Relaxed structures from a DFT study of these cases:
- H2 adsorbed on a disordered RuO2 layer on Ru(0001), with 3.8 OH per nm² (a model of ruthenium's native oxide), carrying the product of O-H* + MoOF4 → O-MoOF3* + HF
- the reaction MoOF3* + H2 → MoHOF2* + HF on a disordered RuO2 layer on Ru(0001), with 3.8 OH per nm² (a model of ruthenium's native oxide), carrying the product of O-H* + MoOF4 → O-MoOF3* + HF
- the reaction MoOF3* + H2 → MoHF3(OH)* on a disordered RuO2 layer on Ru(0001), with 3.8 OH per nm² (a model of ruthenium's native oxide), carrying the product of O-H* + MoOF4 → O-MoOF3* + HF

They can include metastable forms and reference structures, such as a clean host or a free molecule. Learned potentials proposed many of the starting structures, and made any amorphous part.

A slab (F3H7MoO36Ru91, net moment 0.7 μB), relaxed in r2SCAN+rVV10 with the first 25 atoms held:
138
Lattice="13.485 0 0 -6.7425 11.6784 0 0 0 25" pbc="T T F"
Ru 1.348 0.779 6
Ru 4.045 0.779 6
Ru 6.742 0.779 6
Ru 9.44 0.779 6
Ru 12.136 0.779 6
Ru 0 3.114 6
Ru 2.697 3.114 6
Ru 5.394 3.114 6
Ru 8.091 3.114 6
Ru 10.788 3.114 6
Ru -1.348 5.45 6
Ru 1.348 5.45 6
Ru 4.045 5.45 6
Ru 6.742 5.45 6
Ru 9.44 5.45 6
Ru -2.697 7.786 6
Ru 0 7.786 6
Ru 2.697 7.786 6
Ru 5.394 7.786 6
Ru 8.091 7.786 6
Ru -4.045 10.121 6
Ru -1.348 10.121 6
Ru 1.348 10.121 6
Ru 4.045 10.121 6
Ru 6.742 10.121 6
Ru 5.384 1.559 8.028
Ru 1.345 3.896 8.024
Ru 4.041 3.901 8.049
Ru 9.433 3.884 8.009
Ru -2.678 6.232 8.026
Ru -0.017 6.247 8.033
Ru -4.04 8.537 8.015
Ru 1.353 8.573 8.038
Ru 6.741 8.559 8.014
Ru -5.369 10.915 8.03
Ru -2.691 10.892 8.049
Ru 0.005 1.543 8.053
Ru 2.679 1.562 8.08
Ru 8.102 1.553 8.064
Ru 10.786 1.552 8.068
Ru -1.356 3.898 8.056
Ru 6.746 3.88 8.063
Ru 2.734 6.237 8.051
Ru 5.41 6.204 8.071
Ru 8.074 6.24 8.053
Ru -1.345 8.583 8.078
Ru 4.073 8.588 8.062
Ru -0.019 10.883 8.074
Ru 2.706 10.892 8.1
Ru 5.388 10.921 8.058
Ru 9.447 5.434 10.03
Ru 1.351 5.524 10.022
Ru 6.706 0.756 10.108
Ru 4.055 0.862 10.135
Ru 5.39 3.077 10.118
Ru 8.099 3.067 10.111
Ru 10.743 3.104 10.056
Ru -0.023 3.196 10.068
Ru 2.621 3.16 10.15
Ru 6.783 5.365 10.148
Ru 5.427 7.686 10.136
Ru -2.688 7.795 10.111
Ru -0.002 7.797 10.12
Ru 2.789 7.786 10.103
Ru 8.179 7.8 10.121
Ru -4.043 10.093 10.07
Ru 6.803 10.256 10.054
Ru 1.306 0.823 10.185
Ru 12.171 0.824 10.191
Ru 9.441 0.864 10.187
Ru -1.29 5.435 10.161
Ru 4.109 5.443 10.159
Ru 1.248 10.032 10.159
Ru 4.246 10.042 10.253
Ru -1.338 10.098 10.258
O 2.65 10.793 11.332
O -0.534 4.263 11.762
O 6.747 0.603 12.04
O 4.032 1.193 12.049
O 8.959 2.292 11.953
O 9.559 5.211 11.95
O 1.259 6.062 11.992
O 5.706 7.327 12.023
O 2.259 3.418 12.117
O 8.485 7.759 12.107
O 3.082 7.891 12.075
O -2.359 10.224 12.081
O 1.163 0.987 12.172
O 11.822 1.126 12.212
Ru 6.764 8.908 12.219
O 4.986 9.896 12.217
Ru -4.021 11.465 12.204
O 6.958 4.797 12.303
Ru 4.127 3.192 12.361
O 4.213 5.213 12.409
Ru 6.387 11.33 12.364
Ru 6.93 2.51 12.462
Ru -2.864 8.272 12.646
Ru 1.859 9.324 12.634
Ru -2.108 5.606 12.692
Ru -0.151 7.503 12.673
O -5.517 10.269 12.839
Ru -0.483 10.518 12.865
Ru 0.906 4.543 13.156
Ru 8.301 5.963 13.236
O 11.066 3.792 13.32
Ru 2.735 6.392 13.26
Ru 5.838 5.964 13.489
O 5.391 2.699 13.555
O -1.238 8.756 13.611
O -3.325 6.725 13.737
Ru 12.093 2.157 13.805
Ru 9.395 2.905 13.784
O -0.477 5.865 13.769
O 1.418 7.8 13.818
O 1.154 10.565 13.821
O 0.16 3.037 14.071
H 7.877 0.872 14.183
O 7.751 1.841 14.231
O 12.923 0.352 14.35
O 8.545 4.417 14.34
O 7.145 7.112 14.282
F -3.786 11.551 14.291
O 4.327 6.955 14.417
O -1.248 11.52 14.456
O 2.313 4.89 14.604
H 0.316 0.49 14.737
O 10.615 2.039 14.908
H 6.359 4.082 15.016
O 5.733 4.822 15
F 3.157 2.192 15.065
H 4.27 6.61 15.321
Mo 4.4 0.828 15.409
H 1.911 5.204 15.425
F 5.56 2.022 16.209
O -2.779 11.622 16.75
H 3.97 5.288 16.954
H 3.607 5.807 17.349

A slab (F3H7MoO36Ru91, net moment 0.7 μB), relaxed in r2SCAN+rVV10 with the first 25 atoms held:
138
Lattice="13.485 0 0 -6.7425 11.6784 0 0 0 25" pbc="T T F"
Ru 1.348 0.779 6
Ru 4.045 0.779 6
Ru 6.742 0.779 6
Ru 9.44 0.779 6
Ru 12.136 0.779 6
Ru 0 3.114 6
Ru 2.697 3.114 6
Ru 5.394 3.114 6
Ru 8.091 3.114 6
Ru 10.788 3.114 6
Ru -1.348 5.45 6
Ru 1.348 5.45 6
Ru 4.045 5.45 6
Ru 6.742 5.45 6
Ru 9.44 5.45 6
Ru -2.697 7.786 6
Ru 0 7.786 6
Ru 2.697 7.786 6
Ru 5.394 7.786 6
Ru 8.091 7.786 6
Ru -4.045 10.121 6
Ru -1.348 10.121 6
Ru 1.348 10.121 6
Ru 4.045 10.121 6
Ru 6.742 10.121 6
Ru 5.383 1.559 8.028
Ru 1.345 3.896 8.024
Ru 4.041 3.901 8.049
Ru 9.433 3.884 8.009
Ru -2.678 6.232 8.026
Ru -0.017 6.247 8.033
Ru -4.04 8.537 8.015
Ru 1.353 8.572 8.038
Ru 6.741 8.559 8.013
Ru -5.369 10.915 8.029
Ru -2.692 10.892 8.049
Ru 0.006 1.543 8.053
Ru 2.679 1.563 8.081
Ru 8.102 1.553 8.064
Ru 10.786 1.552 8.068
Ru -1.356 3.898 8.056
Ru 6.746 3.88 8.062
Ru 2.734 6.237 8.051
Ru 5.41 6.204 8.071
Ru 8.074 6.241 8.053
Ru -1.345 8.583 8.079
Ru 4.072 8.588 8.062
Ru -0.02 10.883 8.073
Ru 2.706 10.892 8.1
Ru 5.388 10.921 8.058
Ru 9.447 5.434 10.03
Ru 1.351 5.524 10.023
Ru 6.706 0.756 10.108
Ru 4.055 0.862 10.136
Ru 5.391 3.077 10.119
Ru 8.098 3.067 10.11
Ru 10.743 3.104 10.056
Ru -0.022 3.196 10.068
Ru 6.783 5.366 10.148
Ru 5.427 7.687 10.136
Ru -2.688 7.795 10.112
Ru -0.002 7.797 10.12
Ru 2.789 7.786 10.104
Ru 8.179 7.801 10.12
Ru -4.043 10.093 10.071
Ru 6.803 10.255 10.053
Ru 1.306 0.822 10.188
Ru 12.171 0.825 10.19
Ru 9.441 0.864 10.186
Ru 2.621 3.16 10.152
Ru -1.29 5.434 10.161
Ru 4.109 5.443 10.159
Ru 1.248 10.032 10.158
Ru 4.245 10.042 10.253
Ru -1.338 10.099 10.258
O 2.65 10.793 11.331
O -0.531 4.259 11.761
O 9.559 5.21 11.95
O 6.75 0.601 12.039
O 4.032 1.194 12.049
O 8.963 2.291 11.952
O 1.258 6.06 11.993
O 5.705 7.33 12.023
O 2.257 3.418 12.118
O 8.486 7.76 12.107
O 3.082 7.889 12.076
O -2.36 10.225 12.081
O 1.162 0.99 12.174
O 11.82 1.127 12.21
Ru 6.764 8.909 12.219
O 4.986 9.897 12.216
Ru -4.022 11.467 12.205
O 6.957 4.802 12.299
Ru 4.125 3.194 12.363
O 4.211 5.214 12.412
Ru 6.388 11.332 12.363
Ru 6.934 2.508 12.459
Ru -2.866 8.273 12.646
Ru 1.86 9.323 12.633
Ru -2.109 5.605 12.692
Ru -0.153 7.502 12.672
O -5.518 10.27 12.84
Ru -0.484 10.517 12.865
Ru 0.903 4.542 13.159
Ru 8.3 5.964 13.234
O 11.068 3.794 13.322
Ru 2.732 6.392 13.263
O 5.397 2.702 13.549
Ru 5.837 5.965 13.487
O -1.239 8.755 13.61
O -3.325 6.725 13.736
Ru 12.091 2.154 13.807
Ru 9.396 2.906 13.783
O -0.479 5.864 13.771
O 1.416 7.801 13.818
O 1.154 10.564 13.819
O 0.159 3.034 14.069
H 7.881 0.871 14.179
O 7.753 1.84 14.229
O 12.898 0.34 14.346
O 8.541 4.417 14.338
O 7.143 7.114 14.28
F -3.787 11.558 14.29
O 4.325 6.947 14.427
O -1.248 11.518 14.456
O 2.291 4.91 14.625
H 0.274 0.464 14.774
O 10.612 2.043 14.911
F 3.174 2.21 15.037
H 6.38 4.104 15.031
O 5.73 4.824 14.998
H 4.279 6.572 15.32
Mo 4.403 0.836 15.402
H 1.856 5.249 15.42
F 5.568 2.023 16.202
H 1.127 1.709 16.439
O -2.787 11.639 16.746
H 0.793 1.22 16.89

A slab (F2H6MoO36Ru91, net moment 1.1 μB), relaxed in r2SCAN+rVV10 with the first 25 atoms held:
136
Lattice="13.485 0 0 -6.7425 11.6784 0 0 0 25" pbc="T T F"
Ru 1.348 0.779 6
Ru 4.045 0.779 6
Ru 6.742 0.779 6
Ru 9.44 0.779 6
Ru 12.136 0.779 6
Ru 0 3.114 6
Ru 2.697 3.114 6
Ru 5.394 3.114 6
Ru 8.091 3.114 6
Ru 10.788 3.114 6
Ru -1.348 5.45 6
Ru 1.348 5.45 6
Ru 4.045 5.45 6
Ru 6.742 5.45 6
Ru 9.44 5.45 6
Ru -2.697 7.786 6
Ru 0 7.786 6
Ru 2.697 7.786 6
Ru 5.394 7.786 6
Ru 8.091 7.786 6
Ru -4.045 10.121 6
Ru -1.348 10.121 6
Ru 1.348 10.121 6
Ru 4.045 10.121 6
Ru 6.742 10.121 6
Ru 0.004 1.543 8.048
Ru 5.386 1.559 8.026
Ru 1.345 3.895 8.022
Ru 4.041 3.901 8.047
Ru 9.43 3.883 8.012
Ru -2.678 6.234 8.031
Ru -0.016 6.247 8.028
Ru 2.736 6.238 8.049
Ru -4.039 8.535 8.02
Ru 1.355 8.574 8.035
Ru 6.743 8.558 8.015
Ru -5.371 10.914 8.026
Ru -2.693 10.892 8.049
Ru 8.101 1.549 8.067
Ru 2.68 1.561 8.077
Ru 10.782 1.551 8.068
Ru -1.357 3.897 8.054
Ru 6.747 3.88 8.063
Ru 5.411 6.204 8.071
Ru 8.075 6.242 8.055
Ru -1.348 8.58 8.081
Ru 4.073 8.588 8.062
Ru -0.02 10.882 8.076
Ru 2.705 10.891 8.101
Ru 5.386 10.92 8.058
Ru 9.445 5.433 10.032
Ru 1.352 5.521 10.015
Ru 6.7 0.756 10.115
Ru 4.058 0.863 10.131
Ru 5.389 3.078 10.114
Ru 8.096 3.06 10.114
Ru 10.745 3.104 10.056
Ru -0.022 3.192 10.062
Ru 2.622 3.163 10.142
Ru 6.784 5.365 10.148
Ru 5.43 7.686 10.136
Ru -2.679 7.779 10.133
Ru 0.003 7.797 10.116
Ru 2.79 7.785 10.103
Ru 8.184 7.797 10.134
Ru -4.05 10.104 10.068
Ru 6.801 10.253 10.051
Ru 1.303 0.822 10.176
Ru 12.167 0.824 10.185
Ru 9.437 0.861 10.191
Ru -1.291 5.433 10.159
Ru 4.109 5.443 10.157
Ru 1.243 10.03 10.165
Ru 4.243 10.039 10.255
Ru -1.354 10.095 10.251
O 2.646 10.785 11.338
O -0.531 4.237 11.761
O 9.547 5.189 11.948
O 4.035 1.207 12.043
O 8.932 2.267 11.966
O 1.268 6.037 11.984
O 5.706 7.335 12.025
O 6.71 0.607 12.054
O 2.274 3.405 12.119
O 8.481 7.749 12.12
O 3.071 7.879 12.075
O -2.385 10.206 12.075
O 1.136 1.012 12.15
O 11.81 1.13 12.208
Ru 6.772 8.911 12.224
O 4.986 9.894 12.217
Ru -4.033 11.503 12.197
O 6.955 4.811 12.298
Ru 4.146 3.187 12.369
O 4.218 5.211 12.413
Ru 6.374 11.334 12.352
Ru 6.91 2.513 12.48
Ru -0.14 7.47 12.636
Ru 1.852 9.317 12.643
Ru -2.109 5.575 12.673
Ru -2.885 8.251 12.729
O -5.517 10.301 12.81
Ru -0.5 10.495 12.837
Ru 0.907 4.518 13.149
Ru 8.302 5.953 13.242
O 11.051 3.776 13.324
Ru 2.735 6.378 13.259
Ru 5.84 5.972 13.486
O 5.393 2.754 13.571
O -1.191 8.72 13.609
O -0.478 5.842 13.747
Ru 12.083 2.149 13.804
Ru 9.375 2.885 13.787
O -3.306 6.643 13.767
O 1.407 7.783 13.813
O 1.121 10.567 13.813
O 0.161 3.017 14.071
H 7.832 0.872 14.198
O 12.931 0.347 14.347
O 7.717 1.842 14.257
O 8.519 4.397 14.346
O 7.148 7.111 14.289
F 2.748 0.168 14.379
O 4.322 6.948 14.427
O -3.655 9.265 14.487
O -1.444 11.298 14.495
O 2.321 4.856 14.605
H 0.336 0.508 14.696
O 10.596 2.012 14.899
H 6.482 4.181 15.034
O 5.755 4.824 14.999
H 4.278 6.579 15.321
Mo -2.808 10.541 15.296
H 1.898 5.18 15.412
H -3.622 11.378 16.531
F -2.024 9.691 16.723

A slab (F3H7MoO36Ru91, net moment 0.7 μB), relaxed in r2SCAN+rVV10 with the first 25 atoms held:
138
Lattice="13.485 0 0 -6.7425 11.6784 0 0 0 25" pbc="T T F"
Ru 1.348 0.779 6
Ru 4.045 0.779 6
Ru 6.742 0.779 6
Ru 9.44 0.779 6
Ru 12.136 0.779 6
Ru 0 3.114 6
Ru 2.697 3.114 6
Ru 5.394 3.114 6
Ru 8.091 3.114 6
Ru 10.788 3.114 6
Ru -1.348 5.45 6
Ru 1.348 5.45 6
Ru 4.045 5.45 6
Ru 6.742 5.45 6
Ru 9.44 5.45 6
Ru -2.697 7.786 6
Ru 0 7.786 6
Ru 2.697 7.786 6
Ru 5.394 7.786 6
Ru 8.091 7.786 6
Ru -4.045 10.121 6
Ru -1.348 10.121 6
Ru 1.348 10.121 6
Ru 4.045 10.121 6
Ru 6.742 10.121 6
Ru 5.384 1.559 8.027
Ru 1.345 3.896 8.024
Ru 4.041 3.901 8.048
Ru 9.433 3.884 8.009
Ru -2.678 6.232 8.026
Ru -0.017 6.247 8.033
Ru -4.04 8.536 8.015
Ru 1.353 8.572 8.039
Ru 6.741 8.559 8.013
Ru -5.369 10.916 8.029
Ru -2.691 10.892 8.049
Ru 0.005 1.544 8.053
Ru 2.68 1.563 8.08
Ru 8.102 1.553 8.064
Ru 10.786 1.551 8.068
Ru -1.356 3.898 8.057
Ru 6.746 3.88 8.063
Ru 2.735 6.237 8.051
Ru 5.41 6.203 8.071
Ru 8.074 6.24 8.052
Ru -1.345 8.583 8.078
Ru 4.072 8.588 8.061
Ru -0.018 10.882 8.076
Ru 2.706 10.891 8.101
Ru 5.388 10.921 8.058
Ru 9.447 5.433 10.03
Ru 1.351 5.524 10.023
Ru 6.706 0.756 10.108
Ru 4.056 0.864 10.135
Ru 5.391 3.077 10.118
Ru 8.098 3.067 10.11
Ru 10.743 3.104 10.056
Ru -0.023 3.196 10.068
Ru 6.784 5.365 10.148
Ru 5.426 7.686 10.135
Ru -2.689 7.795 10.11
Ru -0.003 7.797 10.119
Ru 2.788 7.786 10.102
Ru 8.179 7.799 10.12
Ru -4.044 10.093 10.07
Ru 6.804 10.256 10.053
Ru 1.306 0.823 10.185
Ru 12.171 0.824 10.191
Ru 9.441 0.863 10.186
Ru 2.621 3.161 10.151
Ru -1.291 5.435 10.161
Ru 4.109 5.443 10.16
Ru 1.25 10.028 10.166
Ru 4.247 10.042 10.251
Ru -1.338 10.098 10.258
O 2.651 10.795 11.335
O -0.533 4.267 11.763
O 6.747 0.605 12.039
O 4.031 1.197 12.048
O 8.96 2.29 11.952
O 9.56 5.21 11.95
O 1.259 6.068 11.992
O 5.708 7.327 12.022
O 2.256 3.422 12.117
O 8.489 7.757 12.105
O 3.079 7.9 12.073
O -2.365 10.222 12.079
O 1.162 0.989 12.171
O 11.824 1.125 12.212
Ru 6.769 8.907 12.216
O 4.991 9.893 12.208
Ru -4.022 11.468 12.202
O 6.958 4.798 12.302
Ru 4.124 3.198 12.361
O 4.21 5.219 12.41
Ru 6.389 11.33 12.363
Ru 6.931 2.512 12.46
Ru -2.866 8.27 12.645
Ru -2.106 5.607 12.693
Ru -0.151 7.51 12.671
Ru 1.864 9.34 12.653
O -5.514 10.269 12.835
Ru -0.492 10.517 12.864
Ru 0.905 4.549 13.158
Ru 8.301 5.962 13.235
O 11.067 3.794 13.325
Ru 2.732 6.401 13.26
Ru 5.838 5.964 13.487
O 5.392 2.705 13.551
O -1.242 8.757 13.613
O -3.325 6.723 13.738
Ru 12.095 2.158 13.803
Ru 9.395 2.904 13.783
O -0.478 5.871 13.769
O 1.413 7.806 13.821
O 1.132 10.577 13.832
O 0.161 3.039 14.067
H 7.871 0.872 14.179
O 7.75 1.842 14.23
O 12.934 0.357 14.35
O 8.543 4.416 14.339
O 7.145 7.112 14.28
F -3.801 11.56 14.29
O 4.329 6.951 14.424
O -1.266 11.524 14.445
O 2.302 4.908 14.616
H 0.33 0.503 14.727
H 3.93 9.597 14.654
O 10.613 2.028 14.901
H 3.464 10.109 14.934
H 6.349 4.086 15.025
O 5.726 4.829 15.002
F 3.153 2.204 15.057
H 4.281 6.578 15.317
Mo 4.391 0.836 15.403
H 1.876 5.233 15.421
F 5.559 2.022 16.201
O -2.789 11.631 16.745

A slab (F3H5MoO36Ru91, net moment 0.7 μB), relaxed in r2SCAN+rVV10 with the first 25 atoms held:
136
Lattice="13.485 0 0 -6.7425 11.6784 0 0 0 25" pbc="T T F"
Ru 1.348 0.779 6
Ru 4.045 0.779 6
Ru 6.742 0.779 6
Ru 9.44 0.779 6
Ru 12.136 0.779 6
Ru 0 3.114 6
Ru 2.697 3.114 6
Ru 5.394 3.114 6
Ru 8.091 3.114 6
Ru 10.788 3.114 6
Ru -1.348 5.45 6
Ru 1.348 5.45 6
Ru 4.045 5.45 6
Ru 6.742 5.45 6
Ru 9.44 5.45 6
Ru -2.697 7.786 6
Ru 0 7.786 6
Ru 2.697 7.786 6
Ru 5.394 7.786 6
Ru 8.091 7.786 6
Ru -4.045 10.121 6
Ru -1.348 10.121 6
Ru 1.348 10.121 6
Ru 4.045 10.121 6
Ru 6.742 10.121 6
Ru 5.384 1.559 8.027
Ru 1.345 3.896 8.024
Ru 4.041 3.901 8.049
Ru 9.433 3.884 8.009
Ru -2.678 6.232 8.027
Ru -0.017 6.247 8.033
Ru -4.04 8.536 8.015
Ru 1.353 8.572 8.038
Ru 6.741 8.559 8.014
Ru -5.369 10.915 8.03
Ru -2.692 10.892 8.049
Ru 0.005 1.543 8.052
Ru 2.679 1.563 8.08
Ru 8.102 1.553 8.064
Ru 10.786 1.552 8.068
Ru -1.356 3.898 8.056
Ru 6.746 3.88 8.063
Ru 2.734 6.237 8.051
Ru 5.41 6.204 8.071
Ru 8.074 6.24 8.053
Ru -1.345 8.583 8.078
Ru 4.073 8.588 8.062
Ru -0.019 10.883 8.074
Ru 2.706 10.892 8.1
Ru 5.388 10.921 8.058
Ru 9.447 5.433 10.03
Ru 1.35 5.524 10.022
Ru 6.706 0.756 10.108
Ru 4.056 0.862 10.135
Ru 5.389 3.077 10.118
Ru 8.1 3.068 10.11
Ru 10.743 3.104 10.056
Ru -0.022 3.195 10.068
Ru 6.783 5.365 10.148
Ru 5.427 7.686 10.136
Ru -2.688 7.795 10.111
Ru -0.002 7.797 10.12
Ru 2.789 7.786 10.103
Ru 8.179 7.8 10.121
Ru -4.043 10.091 10.071
Ru 6.803 10.255 10.054
Ru 1.306 0.823 10.185
Ru 12.171 0.824 10.191
Ru 9.441 0.863 10.186
Ru 2.621 3.16 10.151
Ru -1.291 5.435 10.162
Ru 4.109 5.443 10.159
Ru 1.248 10.032 10.159
Ru 4.245 10.041 10.253
Ru -1.337 10.098 10.258
O 2.65 10.793 11.332
O -0.533 4.261 11.762
O 6.748 0.602 12.04
O 4.032 1.193 12.049
O 8.962 2.292 11.952
O 9.558 5.211 11.951
O 1.258 6.06 11.992
O 5.706 7.325 12.023
O 2.257 3.417 12.118
O 8.485 7.758 12.107
O 3.082 7.889 12.075
O -2.36 10.223 12.08
O 1.162 0.987 12.171
O 11.822 1.126 12.212
Ru 6.764 8.907 12.219
O 4.985 9.895 12.217
Ru -4.022 11.465 12.204
O 6.957 4.797 12.302
Ru 4.125 3.192 12.362
O 4.211 5.213 12.411
Ru 6.387 11.329 12.363
Ru 6.932 2.509 12.46
Ru -2.866 8.271 12.645
Ru 1.86 9.323 12.633
Ru -2.109 5.605 12.693
Ru -0.152 7.502 12.672
O -5.518 10.268 12.838
Ru -0.484 10.517 12.864
Ru 0.904 4.542 13.158
Ru 8.299 5.962 13.237
O 11.067 3.793 13.322
Ru 2.732 6.391 13.262
Ru 5.836 5.962 13.488
O 5.393 2.7 13.553
O -1.239 8.755 13.61
O -3.325 6.724 13.737
Ru 12.093 2.155 13.806
Ru 9.396 2.904 13.785
O -0.478 5.864 13.77
O 1.416 7.801 13.818
O 1.153 10.563 13.82
O 0.159 3.035 14.072
H 7.878 0.871 14.181
O 7.752 1.84 14.229
O 12.921 0.349 14.35
O 8.545 4.416 14.339
O 7.145 7.11 14.282
F -3.789 11.552 14.289
O 4.325 6.947 14.425
O -1.251 11.518 14.453
O 2.296 4.906 14.621
H 0.312 0.485 14.741
O 10.615 2.04 14.911
H 6.34 4.08 15.026
O 5.723 4.827 15.003
F 3.161 2.197 15.052
H 4.279 6.572 15.318
Mo 4.399 0.831 15.404
H 1.863 5.238 15.42
F 5.564 2.019 16.203
O -2.786 11.628 16.745
